DFT results

formula & theory & d$_{TS}$(ad–Cu), shortest, lowest-barrier hop [Å] & saddle-point height over the outermost atom of the clean surface, lowest-energy hopping path [Å] & Bader charge at the transition state of the lowest-barrier hop [e] & abs(m$_s$) of the adatom from Hirshfeld partitioning, saddle point of the lowest-barrier hop [μ_B] \\
\hline
homoepitaxial Cu adatom on Cu(100) under 1.5% biaxial tensile strain & r2SCAN+rVV10 & 2.28 & 1.78 & 0.01 & 0.00 \\